Computed values

Cd4Hg3SeTe6 [P1], neutral Te vacancy (site 1 of 6), 28-atom cell, from the pure elements by DFT (LDA) (remark: doubtful: it includes the strain energy of another functional's geometry) → formation enthalpy 3.05 eV
Ga2Al2AsSb3 [P1], neutral Al vacancy (next to 2 As and 2 Sb), 32-atom cell, from the pure elements by DFT (LDA) (remark: doubtful: it includes the strain energy of another functional's geometry) → formation enthalpy 2.97 eV
W3MoSSe7 [Cm], neutral Mo_W center (next to 6 Se), 24-atom cell, μ_i = μ_i(pure element) by MS-B86bl (remark: doubtful: it includes the strain energy of another functional's geometry) → formation enthalpy -0.40 eV
Ga3AlSe2S2 [P3m1], neutral Ga_Se center (site 1 of 2), 32-atom cell, μ_i = μ_i(pure element) by DFT-PBEsol (remark: doubtful: it includes the strain energy of another functional's geometry) → formation enthalpy 2.90 eV